BEEF-vdW run on SrAg2S2 [I4/mmm] finished: average volume per atom = 22.4 Å3/atom